Relaxed structures from a DFT study of these cases:
- C on Si's site with added F near the interface of SiO2 on the polar faces of 4H-SiC
- C on Si's site near the interface of SiO2 on the polar faces of 4H-SiC

They can include metastable forms and reference structures, such as a clean host or a free molecule. Learned potentials proposed many of the starting structures, and made any amorphous part.

A periodic cell (C92FH8O63Si119, charge -1), relaxed in r2SCAN:
283
Lattice="11.0972 0 0 -0.4268 11.089 0 -0.8096 0.6209 25.9901" pbc="T T T"
C 4.057 4.63 0.5
C 4.931 1.627 0.643
C 3.17 7.617 0.623
C 7.958 1.034 0.729
C 1.885 2.376 0.745
C 0.969 5.295 0.719
C 6.156 6.856 0.693
C 8.274 9.021 0.693
C 10.848 0.106 0.753
C 10.013 3.046 0.77
C 7.029 3.882 0.767
C 9.18 6.06 0.803
C 0.181 8.283 0.792
C 5.3 9.807 0.775
C 2.316 10.552 0.751
Si 3.623 2.891 1.231
Si 2.75 5.847 1.172
Si 6.595 2.168 1.347
Si 5.735 5.123 1.291
Si 7.852 7.315 1.348
Si 4.877 8.078 1.335
Si 1.894 8.808 1.341
Si 7.029 10.312 1.268
Si 1.458 0.656 1.37
Si 0.605 3.572 1.375
Si 8.734 4.311 1.379
Si -0.228 6.579 1.428
Si 9.982 9.493 1.373
Si 4.032 11.034 1.36
Si 9.63 1.362 1.488
C 2.745 5.837 3.124
C 1.468 0.664 3.244
C 6.594 2.144 3.232
C 3.618 2.891 3.155
C 0.617 3.601 3.249
C 8.732 4.35 3.245
C 5.723 5.104 3.185
C 7.875 7.31 3.224
C 4.88 8.064 3.216
C 1.906 8.793 3.224
C 9.998 9.517 3.248
C 7.029 10.301 3.183
C 4.033 11.027 3.235
C 9.598 1.388 3.319
C -0.226 6.564 3.277
Si 5.307 3.379 3.84
Si 2.337 4.118 3.819
Si 7.436 5.585 3.845
Si 4.444 6.333 3.826
Si 6.597 8.558 3.848
Si 6.17 0.42 3.863
Si 3.184 1.171 3.853
Si 0.208 1.888 3.914
Si 8.298 2.635 3.894
Si 10.44 4.835 3.881
Si 1.485 7.063 3.861
Si 9.579 7.798 3.887
Si 3.606 9.297 3.868
Si 0.624 10.021 3.868
Si 8.72 10.751 3.887
C 5.309 3.372 5.736
C 2.339 4.118 5.728
C 10.436 4.835 5.747
C 7.435 5.582 5.723
C 4.446 6.335 5.726
C 0.637 10.028 5.744
C 6.172 0.408 5.751
C 3.186 1.167 5.752
C 0.2 1.888 5.785
C 8.296 2.646 5.781
C 1.47 7.061 5.761
C 9.584 7.809 5.76
C 6.603 8.545 5.753
C 3.608 9.291 5.758
C 8.713 10.766 5.751
Si 1.485 0.66 6.4
Si 9.573 1.399 6.387
Si 6.587 2.133 6.38
Si 3.611 2.886 6.384
Si 0.634 3.62 6.378
Si 8.729 4.386 6.39
Si 5.725 5.102 6.358
Si 2.749 5.84 6.386
Si -0.255 6.555 6.394
Si 7.885 7.289 6.386
Si 4.891 8.057 6.38
Si 1.9 8.788 6.399
Si 10.017 9.56 6.364
Si 7.022 10.266 6.406
Si 4.038 11.016 6.393
C 5.701 5.097 8.238
C 10.04 9.664 8.178
C 1.496 0.678 8.288
C 9.562 1.439 8.256
C 6.597 2.137 8.259
C 3.613 2.882 8.282
C 0.649 3.609 8.253
C 8.762 4.515 8.291
C 2.727 5.842 8.28
C -0.37 6.471 8.261
C 7.943 7.159 8.252
C 4.911 8.047 8.27
C 1.893 8.773 8.279
C 7.026 10.255 8.286
C 4.037 11.012 8.288
Si 6.999 3.888 8.842
C 9.136 6.032 8.803
Si -0.233 0.217 8.885
Si 7.878 0.904 8.917
Si 4.887 1.652 8.937
Si 1.915 2.394 8.922
Si 10.036 3.151 8.855
Si 4.014 4.606 8.915
Si 1.001 5.333 8.902
Si 6.198 6.795 8.882
Si 3.185 7.563 8.918
Si 0.114 8.292 8.92
Si 8.366 8.999 8.92
Si 5.325 9.776 8.924
Si 2.323 10.504 8.918
F 9.621 7.992 9.583
C 9.14 6.032 10.472
C 10.055 3.078 10.714
C 6.965 3.84 10.69
C 7.868 0.933 10.833
C 1.907 2.406 10.832
C 4.034 4.607 10.823
C 1.057 5.329 10.813
C 6.159 6.822 10.781
C 3.208 7.565 10.829
C 5.295 9.791 10.835
C 2.331 10.53 10.813
C -0.667 11.277 10.793
C 4.876 1.651 10.868
C 0.284 8.32 10.858
C 8.228 9.112 10.867
Si 8.724 4.335 11.06
Si -0.261 6.556 11.34
Si 7.884 7.296 11.337
Si 1.468 0.672 11.412
Si 9.587 1.417 11.446
Si 6.596 2.168 11.447
Si 5.766 5.093 11.389
Si 2.761 5.843 11.449
Si 10.016 9.549 11.419
Si 3.598 2.902 11.497
Si 0.602 3.618 11.454
Si 4.909 8.058 11.46
Si 1.938 8.807 11.458
Si 6.987 10.308 11.479
Si 4.015 11.004 11.481
C 8.741 4.368 12.794
C 1.475 0.682 13.278
C 5.811 5.087 13.275
C -0.296 6.535 13.266
C 7.908 7.271 13.259
C 1.9 8.806 13.335
C 10.019 9.575 13.293
C 9.58 1.461 13.436
C 6.617 2.188 13.386
C 0.563 3.629 13.414
C 2.78 5.861 13.361
C 4.923 8.059 13.414
C 7.005 10.302 13.368
C 4.019 10.991 13.412
C 3.582 2.926 13.466
Si 10.193 4.804 13.832
Si 7.636 5.45 13.782
Si 9.597 7.819 13.834
Si 8.356 2.898 13.858
Si 4.551 6.305 13.925
Si 1.411 7.074 13.884
Si 0.623 10.049 13.906
Si 8.724 10.789 13.948
Si 6.162 0.445 13.981
Si 3.161 1.155 13.968
Si 0.221 1.879 13.998
Si 5.346 3.42 13.965
Si 2.245 4.199 14.042
Si 6.667 8.529 13.956
Si 3.57 9.226 14.054
C 8.717 4.413 15.126
H 1.225 7.118 15.332
O 9.542 7.939 15.474
O 6.027 0.467 15.599
O 2.957 1.048 15.607
O 5.503 3.627 15.605
O 4.781 6.168 15.562
O 6.998 8.546 15.596
O 0.681 10.22 15.559
O 8.73 10.523 15.586
O 0.421 1.665 15.668
O 2.001 4.478 15.668
O 3.359 8.962 15.684
Si 8.493 9.001 16.127
Si 1.534 0.559 16.231
H 8.697 4.447 16.212
Si 5.182 4.919 16.524
H 10.38 1.728 17.083
Si 2.399 5.139 17.098
O 2.438 6.757 17.1
Si 3.083 8.25 17.124
Si 6.208 0.755 17.157
O 7.43 1.796 17.332
O 3.88 4.581 17.428
O 6.274 5.285 17.659
O 8.761 8.951 17.699
O 1.658 0.428 17.837
O 4.872 1.448 17.779
O 4.536 8.169 17.824
O 6.077 10.406 17.862
O 10.003 1.528 17.954
O 2.091 9.108 18.081
O 1.497 4.592 18.33
Si 8.598 2.155 18.389
O 8.722 3.776 18.531
Si 5.581 9.072 18.644
O 8.951 6.483 18.706
Si 8.395 7.992 18.938
Si 1.483 10.336 18.944
O 6.784 8.075 19.057
Si 4.548 2.224 19.166
O 2.984 2.609 19.292
Si 5.876 5.049 19.251
O 5.48 3.495 19.426
Si 8.695 5.081 19.49
Si 1.875 3.715 19.653
H 4.829 5.948 19.727
O 0.068 10.032 19.656
O 8.152 1.452 19.781
O 4.868 9.578 19.991
O 7.22 5.24 20.139
O 0.517 3.012 20.194
O 2.509 10.675 20.176
O 4.957 1.185 20.328
O 9.055 8.594 20.273
O 9.79 4.879 20.657
Si 4.059 10.776 20.685
Si -1.004 9.7 20.818
O 2.429 4.661 20.88
Si 8.664 1.169 21.281
Si -0.523 3.611 21.297
O 9.251 10.991 21.314
O 9.518 2.48 21.726
O 1.047 6.706 21.751
O -0.231 9.033 22.078
O 7.348 0.934 22.215
Si 1.648 5.256 22.177
O 4.517 10.666 22.236
O 0.408 4.225 22.498
Si 0.19 7.642 22.759
Si 5.621 11.526 23.075
O 9.961 6.797 23.197
O 2.53 5.521 23.507
O 5.221 1.578 23.832
O 1.138 7.914 24.048
O 8.836 4.455 24.087
O 4.089 3.697 24.217
O 9.764 2.026 24.307
O 5.078 5.984 24.306
O 3.932 8.173 24.262
O 6.671 8.245 24.27
O 2.384 10.107 24.327
O 8.706 10.371 24.324
O 6.161 10.653 24.308
O -0.002 11.233 24.326
O 2.623 1.572 24.359
Si 9.588 5.874 24.466
Si 3.674 5.175 24.61
Si 4.07 2.202 24.753
Si 5.318 7.508 24.819
Si 2.44 8.554 24.768
Si 7.315 9.666 24.835
Si 1.497 11.311 24.902
Si 9.631 11.621 24.883
Si 8.798 3.117 25.039
O 7.445 2.136 25.317
O -0.094 5.665 25.275
O 8.541 6.758 25.342
H 0.996 3.011 25.64
H 6.247 4.487 25.663
H -0.646 8.858 25.687
H 4.455 10.436 25.673

A periodic cell (C92FH8O63Si119, charge -1), relaxed in r2SCAN:
283
Lattice="11.0972 0 0 -0.4268 11.089 0 -0.8096 0.6209 25.9901" pbc="T T T"
C 4.053 4.633 0.491
C 4.936 1.63 0.642
C 3.17 7.622 0.626
C 10.851 0.12 0.743
C 7.96 1.039 0.735
C 1.891 2.375 0.733
C 0.969 5.3 0.713
C 6.155 6.861 0.69
C 8.275 9.029 0.691
C 10.013 3.052 0.766
C 7.029 3.887 0.764
C 9.18 6.067 0.802
C 0.183 8.29 0.789
C 5.304 9.812 0.784
C 2.318 10.555 0.753
Si 3.625 2.894 1.227
Si 2.748 5.85 1.17
Si 5.729 5.125 1.281
Si 7.851 7.322 1.348
Si 4.878 8.081 1.339
Si 1.893 8.813 1.346
Si 7.034 10.318 1.278
Si 1.46 0.661 1.37
Si 6.599 2.174 1.351
Si 0.612 3.571 1.359
Si 8.734 4.317 1.382
Si -0.228 6.585 1.426
Si 9.986 9.508 1.36
Si 4.035 11.038 1.364
Si 9.633 1.37 1.49
C 2.74 5.84 3.123
C 1.472 0.666 3.248
C 6.597 2.149 3.236
C 3.62 2.891 3.152
C 0.63 3.595 3.223
C 8.733 4.357 3.246
C 5.707 5.104 3.163
C 7.873 7.319 3.22
C 4.879 8.067 3.222
C 1.904 8.798 3.234
C 10.003 9.54 3.225
C 7.035 10.308 3.197
C 4.037 11.03 3.242
C 9.602 1.395 3.324
C -0.227 6.571 3.273
Si 5.307 3.383 3.838
Si 2.34 4.118 3.814
Si 7.412 5.588 3.833
Si 4.438 6.334 3.824
Si 6.174 0.427 3.868
Si 3.185 1.174 3.854
Si 0.215 1.894 3.913
Si 8.301 2.644 3.902
Si 10.46 4.826 3.868
Si 1.48 7.065 3.866
Si 9.584 7.828 3.867
Si 6.598 8.561 3.855
Si 3.606 9.299 3.873
Si 0.619 10.027 3.875
Si 8.73 10.758 3.897
C 5.303 3.363 5.74
C 2.36 4.112 5.729
C 10.522 4.768 5.702
C 7.327 5.566 5.674
C 4.423 6.341 5.73
C 9.607 7.923 5.702
C 6.173 0.415 5.762
C 3.188 1.166 5.759
C 0.212 1.878 5.79
C 8.298 2.645 5.788
C 1.47 7.067 5.77
C 6.594 8.558 5.762
C 3.606 9.296 5.769
C 0.636 10.039 5.771
C 8.723 10.782 5.78
Si 5.693 5.101 6.346
Si 1.49 0.662 6.402
Si 9.578 1.416 6.389
Si 6.594 2.143 6.381
Si 3.617 2.883 6.384
Si 0.662 3.605 6.367
Si 8.734 4.405 6.391
Si 2.737 5.842 6.384
Si -0.277 6.565 6.396
Si 7.9 7.294 6.388
Si 4.89 8.057 6.377
Si 1.898 8.786 6.393
Si 10.018 9.568 6.385
Si 7.023 10.271 6.4
Si 4.04 11.019 6.392
F 9.143 6.078 6.828
C 5.713 5.111 8.246
C 1.482 0.672 8.297
C 9.575 1.422 8.267
C 6.598 2.141 8.269
C 3.613 2.884 8.29
C 0.646 3.627 8.261
C 2.724 5.844 8.289
C 4.909 8.051 8.277
C 1.893 8.779 8.289
C 10.014 9.553 8.284
C 7.028 10.261 8.297
C 4.038 11.016 8.293
C 8.753 4.468 8.379
C -0.355 6.555 8.385
C 7.965 7.247 8.379
Si 7.882 0.918 8.92
Si 4.889 1.657 8.941
Si 1.908 2.405 8.929
Si 10.039 3.148 8.876
Si 7.002 3.891 8.862
Si 4.019 4.613 8.921
Si 1.004 5.349 8.936
Si 6.199 6.811 8.915
Si 3.189 7.558 8.921
Si 0.163 8.291 8.925
Si 8.321 9.022 8.929
Si 5.318 9.776 8.925
Si 2.326 10.516 8.92
Si -0.665 11.281 8.912
C 9.164 6.141 8.953
C 9.156 6.112 10.532
C 10.062 3.092 10.739
C 6.965 3.85 10.715
C 7.879 0.928 10.837
C 1.909 2.41 10.842
C 4.031 4.611 10.836
C 1.053 5.335 10.845
C 6.152 6.824 10.811
C 3.187 7.568 10.834
C 0.189 8.312 10.815
C 8.303 9.06 10.822
C 5.311 9.783 10.836
C 2.326 10.525 10.814
C -0.666 11.28 10.811
C 4.878 1.65 10.876
Si 8.73 4.363 11.064
Si 1.472 0.678 11.42
Si 5.761 5.093 11.411
Si -0.27 6.562 11.363
Si 7.885 7.298 11.357
Si 1.892 8.802 11.43
Si 10.014 9.555 11.418
Si 7.023 10.285 11.45
Si 9.59 1.43 11.461
Si 6.601 2.167 11.458
Si 3.6 2.902 11.506
Si 0.606 3.62 11.476
Si 2.759 5.843 11.466
Si 4.896 8.059 11.473
Si 4.021 10.998 11.483
C 8.741 4.372 12.802
C 1.475 0.682 13.284
C 5.809 5.086 13.294
C -0.298 6.541 13.28
C 7.906 7.274 13.27
C 1.877 8.801 13.31
C 10.015 9.571 13.289
C 7.019 10.286 13.343
C 9.581 1.462 13.447
C 6.619 2.183 13.397
C 0.564 3.631 13.432
C 2.78 5.863 13.378
C 4.916 8.059 13.421
C 4.018 10.985 13.412
C 3.583 2.924 13.477
Si 10.192 4.805 13.845
Si 7.635 5.45 13.794
Si 9.593 7.821 13.846
Si 8.356 2.9 13.866
Si 4.549 6.304 13.941
Si 1.408 7.074 13.894
Si 0.617 10.05 13.904
Si 8.725 10.788 13.947
Si 6.168 0.433 13.973
Si 3.163 1.152 13.974
Si 0.223 1.88 14.009
Si 5.346 3.417 13.979
Si 6.663 8.528 13.96
Si 3.556 9.221 14.044
Si 2.247 4.198 14.056
C 8.716 4.417 15.136
H 1.223 7.134 15.341
O 9.537 7.944 15.484
O 6.048 0.431 15.593
O 2.96 1.034 15.611
O 5.502 3.625 15.618
O 4.782 6.17 15.577
O 6.991 8.553 15.598
O 0.674 10.215 15.556
O 8.727 10.523 15.583
O 0.427 1.662 15.676
O 2.004 4.474 15.68
O 3.326 8.95 15.668
Si 8.486 9.005 16.134
Si 1.534 0.551 16.236
H 8.695 4.449 16.222
Si 5.182 4.919 16.537
Si 6.216 0.747 17.15
H 10.396 1.738 17.096
Si 2.398 5.136 17.11
O 2.431 6.753 17.105
Si 3.076 8.246 17.12
O 7.442 1.784 17.317
O 3.881 4.583 17.441
O 6.276 5.284 17.668
O 8.75 8.955 17.705
O 4.881 1.455 17.757
O 4.537 8.172 17.799
O 1.229 11.51 17.84
O 6.074 10.405 17.875
O 10.01 1.528 17.96
O 2.092 9.106 18.082
O 1.495 4.583 18.336
Si 8.599 2.151 18.385
O 8.718 3.773 18.52
Si 5.573 9.065 18.643
O 8.945 6.481 18.7
Si 8.387 7.988 18.941
Si 1.478 10.329 18.949
O 6.775 8.067 19.057
Si 4.555 2.216 19.154
O 2.992 2.603 19.286
Si 5.883 5.039 19.262
O 5.489 3.483 19.424
Si 8.701 5.076 19.485
Si 1.88 3.704 19.657
H 4.835 5.935 19.743
O 0.06 10.02 19.65
O 8.147 1.448 19.774
O 4.844 9.553 19.987
O 7.229 5.23 20.144
O 0.527 2.994 20.198
O 2.499 10.672 20.182
O 4.965 1.163 20.301
O 9.047 8.587 20.276
O 9.806 4.872 20.638
Si 4.053 10.765 20.682
Si 10.089 9.694 20.819
O 2.432 4.656 20.878
Si 8.661 1.167 21.275
Si -0.517 3.603 21.293
O 9.248 10.988 21.305
O 9.515 2.479 21.714
O 1.045 6.703 21.747
O -0.231 9.03 22.075
O 7.344 0.932 22.205
Si 1.649 5.255 22.175
O 4.517 10.666 22.23
O 0.409 4.221 22.493
Si 0.191 7.639 22.759
Si 5.619 11.527 23.072
O 9.959 6.797 23.191
O 2.532 5.52 23.5
O 5.22 1.585 23.819
O 1.141 7.914 24.044
O 8.83 4.459 24.084
O 4.093 3.7 24.215
O 9.756 2.033 24.294
O 5.076 5.991 24.302
O 3.93 8.179 24.261
O 6.669 8.254 24.267
O 2.379 10.11 24.326
O 8.705 10.381 24.32
O 6.157 10.658 24.306
O 0 11.245 24.322
O 2.628 1.574 24.359
Si 9.583 5.878 24.465
Si 3.674 5.178 24.607
Si 4.075 2.206 24.752
Si 5.317 7.514 24.818
Si 2.439 8.558 24.77
Si 7.314 9.674 24.835
Si 1.498 11.315 24.904
Si 9.631 11.632 24.877
Si 8.794 3.121 25.038
O 7.445 2.134 25.32
O -0.095 5.672 25.268
O 8.538 6.764 25.339
H 1.011 2.997 25.627
H 6.251 4.486 25.66
H -0.636 8.865 25.684
H 4.463 10.442 25.681

A periodic cell (C92FH8O63Si119, charge +2, net moment 1 μB), relaxed in r2SCAN:
283
Lattice="11.0972 0 0 -0.4268 11.089 0 -0.8096 0.6209 25.9901" pbc="T T T"
C 4.029 4.67 0.508
C 4.905 1.665 0.648
C 3.135 7.655 0.62
C 10.823 0.158 0.744
C 7.931 1.079 0.725
C 0.939 5.334 0.72
C 6.122 6.898 0.682
C 8.249 9.064 0.685
C 1.858 2.42 0.757
C 9.983 3.088 0.778
C 7 3.926 0.775
C 9.152 6.103 0.799
C 0.154 8.324 0.792
C 5.27 9.849 0.77
C 2.285 10.589 0.758
Si 3.599 2.933 1.222
Si 2.718 5.889 1.163
Si 7.004 10.361 1.235
Si 6.566 2.21 1.339
Si 5.705 5.168 1.279
Si 7.816 7.357 1.314
Si 4.84 8.117 1.307
Si 1.864 8.845 1.335
Si 9.956 9.547 1.337
Si 1.429 0.698 1.363
Si 0.573 3.615 1.373
Si 8.708 4.353 1.371
Si -0.256 6.619 1.414
Si 4.002 11.074 1.35
Si 9.605 1.405 1.48
C 6.569 2.19 3.238
C 3.591 2.934 3.164
C 5.693 5.149 3.192
C 2.704 5.884 3.151
C 7.828 7.359 3.2
C 4.834 8.104 3.198
C 1.865 8.827 3.245
C 9.975 9.581 3.218
C 7.005 10.357 3.166
C 4.004 11.066 3.239
C 1.441 0.709 3.255
C 9.574 1.435 3.329
C 0.587 3.65 3.268
C 8.703 4.395 3.258
C -0.268 6.609 3.28
Si 6.142 0.466 3.842
Si 3.16 1.213 3.844
Si 5.282 3.422 3.831
Si 2.313 4.159 3.818
Si 7.405 5.631 3.826
Si 4.411 6.377 3.813
Si 9.534 7.871 3.796
Si 6.542 8.623 3.781
Si 0.185 1.935 3.912
Si 8.271 2.676 3.889
Si 10.406 4.88 3.877
Si 1.43 7.101 3.88
Si 3.57 9.336 3.853
Si 0.592 10.068 3.856
Si 8.697 10.796 3.868
C 9.485 7.927 5.645
C 6.148 0.454 5.746
C 5.298 3.412 5.744
C 2.323 4.152 5.746
C 7.415 5.647 5.736
C 4.41 6.375 5.734
C 6.517 8.638 5.679
C 3.172 1.202 5.759
C 0.187 1.942 5.803
C 8.277 2.68 5.797
C 10.393 4.874 5.79
C 3.564 9.323 5.76
C 0.602 10.072 5.764
C 8.702 10.808 5.767
C 1.352 7.086 5.861
Si 7.787 7.424 6.226
Si 5.711 5.138 6.346
Si 10.572 6.636 6.332
Si 9.993 9.589 6.343
Si 1.475 0.706 6.391
Si 9.568 1.438 6.38
Si 6.569 2.166 6.373
Si 3.607 2.917 6.384
Si 0.629 3.671 6.381
Si 8.694 4.409 6.403
Si 2.719 5.864 6.395
Si 4.852 8.099 6.35
Si 1.866 8.826 6.388
Si 6.994 10.323 6.369
Si 4.022 11.048 6.378
C 9.233 6.676 8.032
C 7.939 7.45 8.096
C 5.807 5.11 8.239
C 1.509 0.689 8.294
C 9.604 1.399 8.264
C 6.609 2.133 8.265
C 3.654 2.892 8.296
C 0.669 3.665 8.282
C 2.868 5.824 8.302
C 4.942 8.071 8.255
C 1.959 8.821 8.291
C 10.059 9.539 8.252
C 7.036 10.312 8.273
C 4.068 11.029 8.285
C 8.787 4.363 8.366
F 0.432 6.616 8.606
Si 7.898 0.929 8.928
Si 1.963 2.396 8.947
Si 10.101 3.067 8.921
Si 7.004 3.829 8.889
Si 4.133 4.594 8.936
Si 6.238 6.832 8.857
Si 3.259 7.566 8.937
Si 8.334 9.112 8.878
Si 5.344 9.791 8.922
Si 2.383 10.554 8.929
Si -0.623 11.291 8.917
Si 4.916 1.648 8.954
Si 1.323 5.202 9.049
C 9.114 5.672 9.004
Si 0.303 8.504 8.989
C 9.183 5.928 10.465
C 7.002 3.798 10.723
C 7.916 0.897 10.839
C 10.111 3.033 10.76
C 4.092 4.587 10.844
C 6.217 6.801 10.755
C 3.238 7.544 10.836
C 0.22 8.27 10.795
C 8.343 9.014 10.765
C 5.346 9.764 10.824
C 2.362 10.502 10.813
C -0.628 11.243 10.805
C 4.912 1.622 10.883
C 1.953 2.385 10.851
C 1.128 5.286 10.871
Si 8.755 4.242 11.137
Si -0.219 6.505 11.344
Si 7.926 7.263 11.322
Si 1.513 0.65 11.437
Si 5.818 5.069 11.419
Si 1.952 8.778 11.449
Si 10.04 9.527 11.419
Si 7.054 10.252 11.448
Si 9.624 1.375 11.495
Si 6.629 2.119 11.491
Si 3.648 2.876 11.535
Si 0.653 3.567 11.525
Si 2.84 5.821 11.511
Si 4.953 8.041 11.471
Si 4.059 10.973 11.501
C 8.779 4.307 12.847
C -0.266 6.495 13.236
C 7.961 7.228 13.219
C 1.513 0.651 13.284
C 5.858 5.06 13.29
C 1.912 8.766 13.307
C 10.054 9.531 13.27
C 7.061 10.247 13.328
C 6.655 2.145 13.415
C 0.605 3.594 13.447
C 2.828 5.832 13.395
C 4.963 8.024 13.403
C 4.055 10.948 13.413
C 9.621 1.418 13.461
C 3.623 2.893 13.487
Si 7.676 5.412 13.81
Si 9.634 7.783 13.828
Si 8.391 2.849 13.918
Si 10.233 4.761 13.871
Si 1.444 7.038 13.891
Si 6.71 8.489 13.941
Si 0.654 10.02 13.911
Si 6.203 0.39 13.993
Si 3.202 1.116 13.991
Si 0.263 1.839 14.035
Si 5.387 3.389 14
Si 4.601 6.278 13.96
Si 8.762 10.741 13.957
Si 2.289 4.163 14.087
Si 3.597 9.184 14.056
C 8.761 4.403 15.168
H 1.205 7.087 15.33
O 9.581 7.888 15.455
O 0.701 10.185 15.549
O 6.081 0.375 15.599
O 2.993 0.989 15.614
O 5.55 3.616 15.621
O 4.845 6.152 15.579
O 7.044 8.482 15.562
O 8.767 10.459 15.575
O 0.47 1.631 15.682
O 2.02 4.445 15.687
O 3.353 8.9 15.657
Si 8.528 8.941 16.135
Si 1.568 0.514 16.257
H 8.743 4.454 16.254
Si 5.221 4.902 16.562
Si 2.418 5.109 17.13
O 2.449 6.725 17.073
Si 3.095 8.216 17.135
Si 6.249 0.704 17.167
H 10.456 1.753 17.18
O 7.482 1.739 17.293
O 3.905 4.557 17.427
O 6.308 5.267 17.686
O 8.782 8.894 17.696
O 4.913 1.421 17.754
O 4.556 8.145 17.802
O 1.256 11.484 17.849
O 6.106 10.358 17.874
O 10.027 1.477 18
O 2.097 9.081 18.066
O 1.519 4.556 18.349
Si 8.613 2.122 18.392
O 8.74 3.744 18.494
O 8.972 6.44 18.689
Si 5.597 9.027 18.66
Si 8.41 7.939 18.948
O 6.798 8.022 19.05
Si 1.489 10.294 18.962
Si 4.584 2.184 19.157
O 3.026 2.588 19.286
Si 5.919 5.005 19.287
O 5.53 3.445 19.41
Si 8.734 5.037 19.478
O 0.062 10.002 19.64
Si 1.907 3.676 19.677
O 8.123 1.442 19.776
H 4.863 5.892 19.764
O 4.871 9.52 20
O 0.563 2.95 20.215
O 7.27 5.19 20.156
O 2.516 10.625 20.186
O 4.983 1.125 20.299
O 9.066 8.553 20.274
O 9.846 4.832 20.62
Si 4.068 10.73 20.686
Si 10.085 9.683 20.808
O 2.441 4.643 20.893
Si 8.65 1.153 21.273
Si -0.495 3.566 21.294
O 9.223 10.964 21.289
O 9.526 2.45 21.716
O 1.038 6.696 21.747
O -0.227 9.043 22.073
O 7.338 0.935 22.219
Si 1.638 5.247 22.174
O 4.516 10.648 22.241
O 0.41 4.204 22.503
Si 0.184 7.646 22.742
Si 5.603 11.539 23.066
O 9.948 6.815 23.187
O 2.505 5.529 23.515
O 5.186 1.589 23.815
O 1.119 7.925 24.045
O 8.792 4.503 24.097
O 4.105 3.732 24.241
O 9.73 2.077 24.306
O 5.057 6.021 24.309
O 3.906 8.216 24.26
O 6.653 8.28 24.268
O 2.351 10.144 24.332
O 8.687 10.412 24.323
O 6.135 10.696 24.33
O -0.028 11.281 24.324
O 2.594 1.62 24.376
Si 9.566 5.911 24.458
Si 3.657 5.207 24.601
Si 4.055 2.23 24.742
Si 5.293 7.549 24.799
Si 2.408 8.587 24.751
Si 7.295 9.703 24.819
Si 1.469 11.352 24.895
Si 9.604 11.671 24.864
Si 8.763 3.163 25.032
O 7.408 2.188 25.323
O -0.122 5.684 25.285
O 8.537 6.812 25.345
H 0.965 3.057 25.652
H 6.221 4.533 25.67
H -0.662 8.89 25.686
H 4.421 10.481 25.668
